At the r2SCAN molecular dynamics level, one impact of a neutral 5 eV Cl atom on fluorinated monoclinic HfO2(-111) surface with 18.3 F atoms per nm² (vertical incidence, aimed 0.1 Å from the highest Hf, line passing 0.54 Å from an F at z = +1.8 Å and 0.10 Å from an Hf at z = 0 (z up from the top), slab 0 K) (remark: not checked against measurements; one trajectory, not a mean) shows a number of broken bonds remaining in the slab of 0.00.

At the r2SCAN molecular dynamics level, one impact of a neutral 35 eV Ar atom on initially clean buckled-dimer Si(100)-p(2×2) with 13.5 F atoms added per nm² (incident along the surface normal, aim point 0.1 Å from the topmost Si, trajectory 1.30 Å from one F (0.8 Å above the top) and 1.50 Å from another F (0.6 Å above the top), T = 0 K) (remark: not checked against measurements; one trajectory, not a mean) shows a number of the slab's bonds left broken between the atoms that remain, after relaxing of 2 and a number of bonds created between the surviving slab atoms after relaxation of 2.